crystal & space group & method & formation enthalpy [eV/atom] \\
\hline
EuBa$_3$O$_3$Cl$_3$ & R3, no. 146 & r2SCAN & -2.84 \\
Mg$_2$CaP$_2$ & P$\bar{3}$m1, no. 164 & HSE06 & -1.08 \\
B$_2$SeS & R3m, no. 160 & r2SCAN+rVV10 & -0.33 \\
CuLiS & P4/nmm, no. 129 & HSEsol & -0.89 \\